Calculated properties

Al(OMe)3 adsorbed on bare Cu(111), associative (non-dissociative) adsorption at 1.14 nm⁻²; r²SCAN+rVV10; min. d(Al–Cu), adsorbate Al to surface Cu: 2.46 angstrom; min. d(O–Cu), adsorbate O to surface Cu: 2.06 angstrom; largest change in Al-O bond length on adsorption: 0.093 angstrom; largest change in C-O bond length on adsorption: 0.017 angstrom; largest change in C-H bond length on adsorption: 0.010 angstrom